First-principles data

We ran DFT-PBEsol on MgLaSi2 in I41/amd and found that its mean density of states in a window of roughly ±0.4 eV centred on EF is 0.282 states/eV per atom.
When hexagonal MgZnIn in P-6m2 is calculated with DFT (LDA), the mean density of states in a window of roughly ±0.2 eV centred on EF is 0.361 states/eV per atom and the mean Fermi velocity ⟨vF⟩ is 12.28 10⁵ m/s.
When a (100) slab of tetragonal CsCo2P2 in I4/mmm (7.3 Å thick layer) is calculated with DFT-r2SCAN, the average nearest-neighbor distance is 2.439 angstrom, the z_max − z_min of the slab's atomic positions is 5.889 angstrom and the shortest interatomic distance d_min is 2.115 angstrom.
We ran DFT (LDA) on a (100) slab of tetragonal SrGaAlSe4 in P4/nbm (3.8 Å thick layer) (remark: doubtful: it includes the strain energy of another functional's geometry) and found that its γ_surf is 0.36 J/m².
When a neutral nickel antisite on the aluminum site (next to 6 Al, 4 Mo and 2 Ni) in orthorhombic TiMoNi2Al4 in Pmm2 (supercell size: 32 atoms, reference: pure elements) is calculated with DFT-PBEsol, the defect formation enthalpy ΔHf is 0.42 eV.
We ran DFT-HSE06 on triclinic Pd2Si5GeP4 in P1 and found that its electron band mass is 0.20 mₑ.
We ran optB88-vdW on a (101) slab of tetragonal La3Ta2N6 in I4/mmm (4.0 Å thick layer) and found that its work function φ is 2.72 eV.
We ran vdW-DF on molybdenum on the indium site (11-fold site) in trigonal Pd2In3 in P-3m1 (1 out of 18) and found that its mean density of states in a window of roughly ±0.4 eV centred on EF is 0.393 states/eV per atom, its spin polarization near the Fermi level is 3.53 %, its total spin moment ms of the cell is 1.844 μ_B and its maximum spin magnetic moment on a single atom is 1.874 μ_B.
We ran MS0 on a (11-20) slab of rhombohedral PtNi2Si3 in R3m (5.6 Å thick layer) (remark: doubtful: the cells may differ in a second way, such as a distortion that only some of them made, so their differences needn't come from the stated change) and found that its work function φ is 4.94 eV.
When tetragonal Zn5S4Se in I-4 is calculated with DFT-HSE06, the formation energy per atom is -0.92 eV atom⁻¹.
We ran r²SCAN+rVV10 on monoclinic VB3 in C2/m and found that its mean density of states in a window of roughly ±0.2 eV centred on EF is 0.178 states/eV per atom.
We ran PET-MAD-S 1.6 (machine-learned potential) on monoclinic Mg2Ag4SnGeSe8 in C2 and found that its compression modulus is 46 GPa.
When a (10-10) slab of hexagonal Sc2Ni3Zn in P6_3/mmc (12.9 Å thick layer) is calculated with optB88-vdW, the work function φ is 2.94 eV.
When triclinic InAl3P2As2 in P1 is calculated with DFT-HSE06, the calculated largest spacing between adjacent energy levels near the Fermi level is 1.686 eV and the calculated highest occupied to lowest unoccupied eigenvalue gap is 1.686 eV.
We ran AM05 on Li substituting for W in WO3 in P4/nmm (1 in 8) (remark: doubtful: the moment doesn't fit the electron count, so bands are partly filled on this k-mesh) and found that its calculated largest spacing between adjacent energy levels near the Fermi level is 0.944 eV and its calculated highest occupied to lowest unoccupied eigenvalue gap is 0.000 eV. Experimentally, undoped WO3 (P21/c) has a band gap of 2.7 eV (indirect).
When a 2D slab of monoclinic MoVS4 in Cm (layer count 2) is calculated with SCAN+rVV10, the cleaving energy is 0.38 J/m².